HSE06 hybrid DFT predicts that a Si vacancy with added H near the interface of SiO2 on 4H-SiC(11-20) (depth 2.3 Å in 4H-SiC, interface 1) (remark: one site in one model; the passivant doesn't stay bonded at the defect; the defect moves or rebonds away from this site; its rebonding leaves an atom further out short of a bond; its depth differs with its charge; this method missed its lab check) has an isotropic C-13 hyperfine coupling of the atom with the most spin at charge state 0 of 117.4 MHz.